Formula, Symmetry, System, Theory, Remark, Surface energy per unit area [J m-2]
ZrHgS2(100) surface, No. 15, 6.2 Å film, BLYP, doubtful: it includes the strain energy of another functional's geometry, 0.25
AuCuIn4(101) surface, No. 123, 3.7 Å film, HSE06 hybrid DFT, doubtful: it includes the strain energy of another functional's geometry, 0.59
HgZn2S3(11-20) surface, No. 160, 7.8 Å film, r2SCAN meta-GGA, -, 0.33
LiCNS, Pnma, "(010) surface, 9.1 Å film", HSE06 hybrid DFT, -, 0.09
Y4ScAs5(100) surface, No. 87, 9.0 Å film, PET-OMat-S (machine-learned potential), -, 0.91
CaZn2P2(10-11) surface, No. 164, 12.3 Å film, DFT-LDA, doubtful: it includes the strain energy of another functional's geometry, 1.10
Ta8Pt, I4/mmm, "(100) surface, 19.2 Å film", HSE06 hybrid DFT, doubtful: it includes the strain energy of another functional's geometry, 3.39
Pb3SeTe2(010) surface, No. 59, 6.4 Å film, rSCAN, doubtful: it includes the strain energy of another functional's geometry, 0.15
BaBi3(311) surface, No. 221, 9.1 Å film, r2SCAN+SOC, doubtful: it includes the strain energy of another functional's geometry, 0.32
Sc3GaO(10-10) surface, No. 194, 15.8 Å film, DFT (PBEsol), -, 1.39
Sc4InC2S, P-6m2, "(11-20) surface, 6.7 Å film", vdW-DF3-opt1, doubtful: it includes the strain energy of another functional's geometry, 1.64
Li2SiO3, Cmc21, "(110) surface, 14.0 Å film", SevenNet-l3i5 (machine-learned potential), -, 0.92
Ra2Sn(111) surface, No. 225, 4.9 Å film, HSE06 hybrid DFT, -, 0.27
Co3Pt2Al(110) surface, No. 123, 7.6 Å film, HSE06 hybrid DFT, doubtful: it includes the strain energy of another functional's geometry, 1.33
Li2TlAsS4(100) surface, No. 121, 13.2 Å film, PET-MAD-S 1.6 (machine-learned potential), -, 0.26
VNi3(100) surface, No. 59, 6.1 Å film, r2SCAN+rVV10, -, 2.76